First-principles data

Formula, Symmetry, Functional, DOS within ~0.4 eV of EF [states/eV per atom]
A15 W3Si, Pm-3n, DFT (r2SCAN), 0.415